Crystal  Case  Functional  Remark  Reaction energy from the separated reactants to the adsorbed products [eV]
a-HfO2 with 6.7 F/nm²  reaction HfCl4 → HfCl3* + Cl* at a full inhibitor layer of aniline (bound by aniline → aniline*; 3.3 per nm²), less one molecule per cell,, supercell area of 1.19 nm²  HSE06-D3(BJ)//r²SCAN+rVV10  not checked against measurements; in the adsorbed product the ligand only bridges to the surface; one patch of a glass that a learned potential made; the slab has a lower form  -2.18